DFT results

DFT-r2SCAN run on sulvanite-type Cu3Se4Ta finished: bulk elastic modulus = 38 GPa
DFT-PBE run on NdMg7 (Fm-3m) finished: bulk elastic modulus = 33 GPa
r²SCAN+U run on tetragonal CoCr4O10 (P42/mnm, tetragonal) finished: bulk elastic modulus = 245 GPa
DFT-PBE run on orthorhombic Co2MnS6 (Pnnm, orthorhombic) finished: bulk elastic modulus = 135 GPa
DFT-PBE run on VCoP (Pnma), no spin finished: bulk elastic modulus = 237 GPa
r²SCAN+rVV10 run on monoclinic CsF4Ho (C2/m, monoclinic) finished: bulk elastic modulus = 40 GPa
r²SCAN+rVV10 run on Th2(CN2)N2 (C2/m) finished: bulk elastic modulus = 54 GPa
DFT-r2SCAN run on cubic CoGeRuTi (F-43m, cubic) finished: bulk elastic modulus = 214 GPa
DFT-PBE run on GaAlN2 (Pna21) finished: bulk elastic modulus = 183 GPa
DFT-r2SCAN run on monoclinic S4ThZr2 (P2/m, monoclinic) finished: bulk elastic modulus = 97 GPa
DFT-PBE run on cubic Co7Ge6Hf4 (Im-3m, cubic) finished: bulk elastic modulus = 175 GPa
DFT-r2SCAN run on hexagonal BMo3Ni3P2 (P-62m, hexagonal) finished: bulk elastic modulus = 269 GPa